Computed values

Formula & Symmetry & Case & Theory & Remark & Result \\
\hline
AuFe2NW & P4/mmm & in the CrFe2AuN lattice & DFT (PBEsol) & - & electronic density of states near the Fermi level (within about 0.2 eV) 1.110 states/eV per atom; DOS spin polarization near E$_F$ 0.45 %; largest local spin magnetic moment μ$_{spin}$ 1.546 μ_B; magnetocrystalline anisotropy per atom (positive favours an easy axis over an easy plane) 0.203 meV per atom; MAE per unit volume (positive for easy-axis anisotropy) 2.885 MJ/m³; orbital moment m$_{orb}$ of the most strongly magnetic element 0.019 μ_B \\
Fe$_2$ZrSn$_2$ & I4/mmm & - & r2SCAN meta-GGA & - & electronic density of states near the Fermi level (within about 0.2 eV) 0.426 states/eV per atom; DOS spin polarization near E$_F$ -26.04 %; largest local spin magnetic moment μ$_{spin}$ 2.799 μ_B \\
Ir$_3$Co$_4$Ni & P4mm & on the lattice of Ir3Co4Pt & DFT (PBEsol) & - & electronic density of states near the Fermi level (within about 0.2 eV) 1.394 states/eV per atom; DOS spin polarization near E$_F$ -19.07 %; largest local spin magnetic moment μ$_{spin}$ 1.742 μ_B; orbital moment m$_{orb}$ of the most strongly magnetic element 0.066 μ_B \\
Co$_4$NiAl$_3$ & P4mm & - & r2SCAN meta-GGA & - & electronic density of states near the Fermi level (within about 0.2 eV) 0.484 states/eV per atom; DOS spin polarization near E$_F$ -30.91 %; largest local spin magnetic moment μ$_{spin}$ 2.142 μ_B \\
CaZn$_2$Si$_2$ & I4/mmm & - & OFR2 & - & electronic density of states near the Fermi level (within about 0.2 eV) 0.183 states/eV per atom \\
LaPdAuSn$_2$ & P4/nmm & +1.5% uniaxial strain along [110], other dimensions held & optB86b-vdW & - & electronic density of states near the Fermi level (within about 0.2 eV) 0.433 states/eV per atom \\
Eu$_2$PBr & R$\bar{3}$m & +1% uniaxial strain along [11-20] & DFT (PBEsol) & doubtful: the average over energy may be far from the value at the Fermi level itself, and can even change the other way & electronic density of states near the Fermi level (within about 0.2 eV) 2.585 states/eV per atom \\
platinum(IV) selenide & R$\bar{3}$m & - & DFT-LDA & - & electronic density of states near the Fermi level (within about 0.2 eV) 0.092 states/eV per atom \\
MgVIr$_4$Ga$_2$ & P4/mmm & - & DFT (PBEsol) & - & electronic density of states near the Fermi level (within about 0.2 eV) 0.777 states/eV per atom; DOS spin polarization near E$_F$ 72.25 %; largest local spin magnetic moment μ$_{spin}$ 0.912 μ_B; magnetocrystalline anisotropy per atom (positive favours an easy axis over an easy plane) 0.328 meV per atom; MAE per unit volume (positive for easy-axis anisotropy) 3.804 MJ/m³; orbital moment m$_{orb}$ of the most strongly magnetic element 0.000 μ_B \\
Li$_2$IrBr$_2$Cl$_4$ & P$\bar{1}$ & +2% biaxial strain in the (001) plane & r2SCAN-L & - & electronic density of states near the Fermi level (within about 0.2 eV) 0.814 states/eV per atom \\
Sc$_4$AuAg$_2$In & R$\bar{3}$m & - & r2SCAN meta-GGA & - & electronic density of states near the Fermi level (within about 0.2 eV) 0.720 states/eV per atom; G$_H$ 34.93 GPa; Hill-averaged Young's modulus 92.94 GPa; second-order elastic constant C$_{11}$ 148.9 GPa; second-order elastic constant C$_{12}$ 72.07 GPa; second-order elastic constant C$_{13}$ 52.56 GPa \\
MgZnGa & P6$_3$/mmc & - & HSE06 hybrid DFT & - & electronic density of states near the Fermi level (within about 0.2 eV) 0.253 states/eV per atom; G$_H$ 15.70 GPa; Hill-averaged Young's modulus 43.13 GPa; second-order elastic constant C$_{11}$ 96.10 GPa; second-order elastic constant C$_{12}$ 46.85 GPa; second-order elastic constant C$_{13}$ 43.98 GPa \\
AlB2-type TaB2 & P6/mmm & -1.5% uniaxial strain along [0001] & DFT-LDA & - & electronic density of states near the Fermi level (within about 0.2 eV) 0.316 states/eV per atom; Fermi velocity averaged over the Fermi surface 9.028 10⁵ m/s \\
YLuBi2 & P4/mmm & - & DFT (PBEsol) & - & electronic density of states near the Fermi level (within about 0.2 eV) 0.141 states/eV per atom; G$_H$ 34.70 GPa; Hill-averaged Young's modulus 87.31 GPa; second-order elastic constant C$_{11}$ 103.7 GPa; second-order elastic constant C$_{12}$ 59.82 GPa; second-order elastic constant C$_{13}$ 16.48 GPa \\
IrCoRhAl4 & Amm2 & -2% biaxial strain in the (001) plane & r2SCAN+rVV10 & - & electronic density of states near the Fermi level (within about 0.2 eV) 0.356 states/eV per atom; strain energy E$_s$ 14.14 meV per atom; average of the two in-plane principal stresses (tension taken as positive) -8.388 GPa \\
Ca2RuCoSn4 & Amm2 & +0.5% biaxial strain in the (001) plane & HSE06 hybrid DFT & - & electronic density of states near the Fermi level (within about 0.2 eV) 0.409 states/eV per atom; strain energy E$_s$ 0.559 meV per atom; average of the two in-plane principal stresses (tension taken as positive) 0.862 GPa \\